{"formula": "Heusler MnNi2Ge", "sg": "Fm-3m", "xc": "GGA-PBEsol", "mean density of states in a window of roughly ±0.2 eV centred on EF [states/eV per atom]": 0.674, "mean Fermi velocity ⟨vF⟩ [10⁵ m/s]": 3.986, "spin polarization near EF [%]": -25.35, "largest single-site spin moment (m_max) [μ_B]": 3.204}